Computed values

crystal  space group  case  functional  remark  result
reaction Al(CH3)3* → Al(CH3)2* + CH3* on Al/Ni-terminated NiAl(110) precovered with 3.7 (Cp) per nm²  -  1.64 nm² cell  harmonic transition-state theory on optB88-vdW//rev-vdW-DF2  the same calculation in rev-vdW-DF2 missed its lab check on clean surfaces' barriers; the barrier may be too high, as the path starts above the reactants' lowest state; the saddle has no imaginary mode on a rigid slab; the saddle is mainly another motion than the bond's breaking; may be too fast, as any rise to the separated fragments isn't counted  base-10 logarithm of the reaction probability per incident gas molecule at 300 °C, if not blocked by the layer -10.9
amorphous InGaO_x (In/Ga = 2/1)  -  In atom (bonded to 6 O; 3.64 Å from the defect) at an O vacancy (charge +2; the missing O was bonded to 2 In and 2 Ga; nearest metals Ga at 2.2 Å, In at 2.6 Å, In at 2.7 Å, Ga at 2.7 Å and Ga at 3.4 Å)  r²SCAN  not checked against measurements; a learned potential made the glass; without the cell's charged background, about 0.2 eV higher per unit of positive charge; with the core hole its sign may differ  initial-state In 1s core-level binding energy shift relative to the In average in the defect-free film 0.20 eV; initial-state In 1s core-level binding energy shift relative to the same atom in the defect-free structure 0.06 eV
an adlayer of CHC on Al/Co-terminated CoAl(110)  -  0.91 nm² cell  rev-vdW-DF2  not checked against measurements; lies above a mixture of thinner and denser layers in rev-vdW-DF2  ΔEf per adsorbate at 2.2 nm^-2 vs. CH4(g) and H2(g), mean 2.37 eV; ΔEf per adsorbate at 3.3 nm^-2 vs. CH4(g) and H2(g), mean 2.34 eV
bare amorphous Al2O3 surface  -  reaction Al* + 3 HCl(g) + 2 NH3(g) → Al vacancy holding 3 H + AlCl3(NH3)2(g) at a top Al atom (originally bonded to 3 O), 1.11 nm² cell  r²SCAN+rVV10  not checked against measurements; one patch of a glass that a learned potential made  overall reaction energy per removed atom -4.81 eV
intermediate in the aqueous cleavage of the Si-Cl bond of Si(OH)3-Cl by F⁻  -  3 further explicit waters, etchant at 1 mol/L, associative path; at this point: adduct  B3LYP-D4/C-PCM  -  Si–Cl(leaving group) distance 2.440 Å; Si-F bond length (entering group) 1.710 Å; new bond–leaving group bond angle 176 degrees
monoclinic HfO2  P21/c  N on O's site next to interstitial H, in its lowest form at each charge  r²SCAN  not checked against measurements  lowest principal elastic dipole moment at charge 0 (positive sign: defect expands the lattice) -1.0 eV; P2 (q = 0), elastic dipole tensor eigenvalue with P1 ≤ P2 ≤ P3 (positive for expansion) 2.2 eV; P1 in the 0 charge state (elastic dipole principal values ordered P1 ≥ P2 ≥ P3, positive for dilatation of the crystal) 6.4 eV
formation of HBr and SiH2(OH)(SiH3) from H2O and SiH2Br(SiH3) in aqueous solution  -  undissociated molecules at 1 mol/L in pure water, no explicit solvent  DLPNO-CCSD(T)/CBS//B3LYP-D4 plus ωB97M-V/SMD solvation  checked against only a few measurements  reaction free energy at 25 °C 14.3 kJ mol⁻¹
first transition state in the aqueous cleavage of the Ge-O bond of Ge(OH)3-OSi(OH)3 (a cluster model of SiGe's oxide) by OH⁻  -  3 further explicit waters, etchant at 1 mol/L, associative path; at this point: Ge-O forms and H transfer  B3LYP-D4/C-PCM  -  Ge–O(leaving group) distance 1.807 Å; imaginary frequency (absolute value) 658 cm^-1; r(Ge–O, forming) 2.072 Å; ∠(incoming group···central atom–leaving group) 87 degrees
GaN(0001), with three Cl for every four top Ga atoms  -  etch step *GaCl2 + *N + HF(g) + HF(g) → *GaCl2-F + *N-H + HF(g) (HF splitting its H-F bond over GaCl2 and N, with a second HF as the proton's relay), 1.05 nm² cell  r²SCAN+rVV10  not checked against measurements; a higher saddle may lie on the way; other bonds change too; the polar slab has an unscreened field; the saddle covers only a later part of the step  intrinsic activation energy (relative to the adsorbed reactant) 1.86 eV; saddle-point energy relative to the separated reactants 0.66 eV; overall energy barrier, desorption included (largest energy rise from any state to any later state) 1.86 eV
Y,Nb-codoped polar orthorhombic ZrO2 (Pca2₁) with 6.25% Y and 6.25% Nb on the cation sites  -  (001) film at 0% biaxial strain, one quasi-random Zr28Y2Nb2O64 cell, uniform polarization reversal with the polar and spacer layers swapping roles  r²SCAN+rVV10  not checked against measurements  polarization switching barrier 33.0 meV per formula unit; energy difference between the reversed and initial states at fixed dopant positions -1.6 meV per formula unit; spontaneous polarization Ps (half the switched charge along c) 53.1 μC/cm²
polar o-ZrO2 with 6.25% of the cations replaced by Y and 1.56% of the O sites left vacant as compensation  -  (001) film at -1% biaxial strain, one quasi-random Zr30Y2O63 cell, uniform polarization reversal with oxygen crossing the cation planes, through Pbcm  PBEsol  the same calculation in r2SCAN+rVV10 missed its lab check; real films switch at far lower fields  forward intrinsic coercive field (maximum-slope estimate from the switching path) 16.0 MV/cm; Ec,int from the path's maximum slope, backward direction 15.2 MV/cm
Hf-Ag compound HfAg  P4/nmm, No. 129  r2SCAN structure  PBEsol  -  resistivity–mean free path product for transport along a, constant-λ approximation 11.9 ×10⁻¹⁶ Ω m²; product of bulk resistivity and electron mean free path for current along c, with constant mean free path 17.7 ×10⁻¹⁶ Ω m²; constant-mean-free-path ρλ (harmonic mean over the three principal axes) 13.3 ×10⁻¹⁶ Ω m²
gas-phase reaction AlHF2 → AlF + HF  -  -  PBE0-D3(BJ)  -  absolute value of the TS imaginary frequency 1338 cm^-1; breaking Al-F bond distance at the TS 1.856 Å; breaking Al-H bond distance at the TS 1.715 Å; transition-state F–H distance for the bond being formed 1.234 Å
amorphous In-Ga-Zn oxide (In:Ga:Zn = 1:3:6)  -  O atom (bonded to 3 Zn at 1.85 to 1.94 Å), defect-free, quenched sample 3  LAK on r²SCAN geometries  such values missed their lab check; a learned potential made the glass  ¹⁷O quadrupolar coupling constant C_Q 4.33 MHz
O vacancy with added 2 F near the interface of amorphous SiO2 on amorphous InGaZnO4 (model 2)  -  0.5 Å into the amorphous InGaZnO4 from interface 1  HSE06  one site in one model; includes a wider rearrangement of the stack; not checked against measurements  binding energy of 2 F relative to free atoms (positive = bound), in charge state 0 before and after 10.50 eV
unsupported 6-cation-layer (001) slab cleaved from ferroelectric o-HfO2 (Pca21)  -  polar axis c, 1×2 cell, with 2 × (OH⁻ added on the positive face and H⁺ added on the negative face), doped with 1 Ta for Hf and 1 N for O per 52 Å² cell, dopants in the middle layers  LDA on r²SCAN+rVV10 geometries  not checked against measurements; sensitive to the arrangement of H; its sign can depend on which middle layer the dopants took  doping-induced change in the vacuum level difference (positive polar surface minus negative polar surface) -0.12 eV
adsorbate-free Mo(110)  -  surface Mo atom (bonded to H and 10 Mo; level with the adsorbate-free surface's top heavy atom; one of 2 alike) beside the adsorbed product of the step SiH3(NiPr2) → SiH3* + NiPr2*, coverage 0.89 per nm²  r²SCAN on r²SCAN+rVV10 geometries  the product may have lower forms  ground-state q_Bader(Mo) -0.01 e; net Bader charge of the core-ionized molybdenum atom, core-hole charge included -0.44 e
monoclinic (P21/c) Hf0.5Zr0.5O2 with Al on 6.25% of the cation sites and W on 3.12% of the cation sites  -  stress-free, one quasi-random Zr15Hf14Al2WO64 cell  HSE06  not checked against measurements  tr(ε∞)/3 4.38
metathesis reaction Al(CH3)2Cl + Si2H6 → AlH(CH3)2 + SiH3SiH2Cl in the gas phase  -  -  ωB97X-D3(BJ)  -  Al–H internuclear separation for the new bond in the first-listed product 1.59 Å; Al-H Mayer BO (bond formed, product 1) 0.94; partial atomic charge (Hirshfeld) on Al in product 1 0.55 e; length of the newly formed Si–Cl bond in the second product 2.06 Å; second-product Mayer bond order for the newly created Si–Cl bond 1.11; Hirshfeld charge q(Si) at the reaction site of product 2 0.25 e
cubic Sc2O3  -  N substitutional on O (NO), charge -1, atom: O with 4 Sc at 2.06 to 2.17 Å, 2.8 Å from the defect  HSE06 ΔSCF on r²SCAN geometries  such values missed their lab check  binding-energy shift of the O 1s photoemission peak from its position in the defect-free material -0.37 eV
Ba-Ir-In compound BaIrIn4  Pmma, No. 51  r2SCAN structure, axes b < c < a  r²SCAN + Boltzmann transport with a constant mean free path  this method missed its lab check  1/(e·abs(mean RH)) at 295 K 0.585 ×10²² cm⁻³; Hall mobility μH at 295 K per nanometer of mean free path 3.76 cm²/(V s)
hydroxylated m-ZrO2(-111) slab carrying 4.5 bridging OH per nm²  -  reaction O-H* + Ru(EtCp)2 → O-Ru(EtCp)* + EtCpH (Ru(EtCp)2 = bis(ethylcyclopentadienyl)ruthenium) at a full inhibitor layer of (dimethylamino)trimethylsilane (bound by SiMe3(NMe2) + H* → SiC3H9* + C2H7N; 3.0 per nm²), less one molecule per cell,, 1.33 nm² cell  rev-vdW-DF2//r²SCAN+rVV10  not checked against measurements  ΔE‡ relative to the separated reactants 2.24 eV; Ea from the adsorbed state 3.04 eV; change in transition-state energy on inhibition, inhibited minus uninhibited, most favourable site on each surface 1.36 eV; ΔEr for forming the adsorbed products from the non-interacting reactants 1.53 eV; reaction energy from the separated reactants to the separated products 1.14 eV
the reaction Al(C2H5)3Br* + ScBr2* → Al(C2H5)2Br* + Sc(C2H5)Br2* on Al/Sc-terminated Al3Sc(111)  -  -  harmonic transition-state theory on optB88-vdW//rev-vdW-DF2  the same calculation in rev-vdW-DF2 missed its lab check on barriers; the saddle is only one stage's, and another may be higher; DFT didn't follow the whole path  log10 of the forward rate constant in s⁻¹ at 200 °C, per site at unit coverages 8.7; log10 of the forward rate constant in s⁻¹ at 300 °C, per site at unit coverages 9.2; log10 of the forward rate constant in s⁻¹ at 400 °C, per site at unit coverages 9.6; 300 °C reverse rate constant per site at unit coverages, log10(k/s⁻¹) 3.2
one H2O molecule on a substrate-free single-layer h-BN nanosheet with a triangular N-centered tetravacancy lined by 6 O atoms in place of the original rim atoms  -  -  r²SCAN+rVV10  r2SCAN+rVV10 missed its lab check on the few such cases measured  energy at the translocation transition state relative to the isolated gas species and membrane 0.33 eV; adsorption energy at the physisorption minimum (negative for binding) -0.460 eV; diffusion barrier through the sheet, starting from the physisorption site 0.79 eV
aqueous species Ga(C6H4NO2)(H2O)4²⁺  -  octahedral, singlet, ligand bound by 1 carboxyl O and 1 ring N; ligand, in any protonation state: picolinate  B3LYP-D4/C-PCM with no outer waters  -  Ga–O coordination distance for the bound carboxyl group 1.942 Å; bond distance between the gallium centre and the N donor in the ligand ring 2.022 Å; shortest bond distance between gallium and an aqua ligand 2.007 Å; Ga–H2O bond length (max) 2.048 Å
gaseous Sn(hmds)2⁺  -  doublet, cation of: bis(bis(trimethylsilyl)amido)tin  ωB97X-D3(BJ)  -  Sn–N distance (center to ligand) 1.985 Å; angle subtended at Sn by two N atoms 120 degrees
aqueous Si-O scission with HCl as the etching species (Si(OH)2F-OSiH3 cluster for SiO2)  -  3 further explicit waters, etchant at 1 mol/L, its parts already together, direct path with no adduct  DLPNO-CCSD(T)/CBS//B3LYP-D4 plus ωB97M-V/SMD solvation  this method missed its lab check; the change with temperature is unreliable  log10 of the reaction rate per bond in 1/s from the Eyring equation at 80 °C with the preassociated etchant complex at 1 M -1.2
Ca-Cd-Sn compound CaCdSn  P-62m, No. 189  r2SCAN structure  PBEsol + Boltzmann transport with a constant mean free path  the same calculation in r2SCAN missed its lab check; the mean Hall coefficient's sign depends on the scattering that is assumed  ordinary RH at 295 K (H ∥ a, low-field limit, negative if electron-like) -24.7 ×10⁻¹⁰ m³/C; ordinary Hall coefficient R0 in the low-field limit (T = 295 K, H ∥ c, negative for electrons) -17.0 ×10⁻¹⁰ m³/C; ordinary RH at 295 K (low-field limit, directional average, negative if electron-like) -22.1 ×10⁻¹⁰ m³/C
gas-phase dissociative ionization e⁻ + Ir(cod) → Ir⁺ + cod + 2 e⁻  -  cod: 1,5-cyclooctadiene  r²SCAN-D4//ωB97X-D3(BJ)  not checked against measurements; includes a large, rough spin-orbit shift; a ground state's spin is unsure  thermodynamic energy threshold E_thr at 0 K 12.39 eV
alpha-quartz SiO2  P3_221, No. 154  C substitutional on O (CO), charge +1, spin 1/2, about C1 symmetry, nucleus: Si with 4 O at 1.59 to 1.64 Å, 4.24 Å from the atom with the most spin  r²SCAN on HSE06 geometries  this charge is never the stable one  net spin within the atom's Voronoi cell 0.003 electrons
gas-phase reaction Al(CH3CH(CH3)O)(CH3)2 + cyclo[CH2SiH2CH2SiH2] → Al(CH2SiH2CH2SiH2OCH(CH3)2)(CH3)2  -  second reactant: a molecular model of a carbosilane ring of two Si; surface modeled: a low-k organosilicate  ωB97X-D3(BJ)  the new group bends back onto the metal, which a surface may not allow; the bond is only partly broken in the product  reaction entropy change ΔS at 298 K and a pressure of 1 bar -208.3 J/(mol K); zero-point energy correction to the reaction enthalpy 10.6 kJ mol⁻¹
α-As2Te3  C2/m  Zn on As's site, on the 4i site with 6 Te neighbours at a mean 2.88 Å  DD-RSH-CAM + a hydrogenic model with r²SCAN's band mass  spin-orbit coupling matters here, and is left out; this method missed its lab check  charge-state transition level (−1/0) referenced to the VBM 0.00 eV; charge-state transition level (−1/0) under the CBM 0.60 eV